We ran r2SCAN on L12 FePt3 and found that its volumetric mass density is 18.17 g/cm3, its decomposition energy (negative if stable) is -32 meV/atom, its cohesive energy of the solid is 5.73 eV per atom and its D(E_F) is 0.73 per eV per atom. In experiments on it, the density is 18.41 g/cm³ (isoferroplatinum, calculated from X-ray cell). When Zn2Se4O9 (C2) is calculated with r2SCAN+rVV10, the volumetric mass density is 4.68 g/cm3 and the cohesive energy of the solid is 3.64 eV per atom. We ran r2SCAN on Ba2NiSi (Pmmn) and found that its volumetric mass density is 5.06 g/cm3, its decomposition energy (negative if stable) is 74 meV/atom, its cohesive energy of the solid is 3.68 eV per atom and its D(E_F) is 0.85 per eV per atom. When Ca2O4Ti (Pbca, No. 61) is calculated with r2SCAN, the volumetric mass density is 3.68 g/cm3, the decomposition energy (negative if stable) is 23 meV/atom and the cohesive energy of the solid is 6.25 eV per atom.